Simulation summary

Q: What does HISS give for an O vacancy with added F near the interface of SiO2 on the polar faces of 4H-SiC (0.7 Å into the amorphous SiO2 from interface 2, the C face, (000-1), of 4H-SiC against SiO2) (remark: one site in one model; shallow levels aren't counted; its depth differs with its charge)?
A: The q(EF = E_VBM), 4H-SiC is 0.00 e and the stable charge state for EF at the 4H-SiC conduction band minimum is -1 e.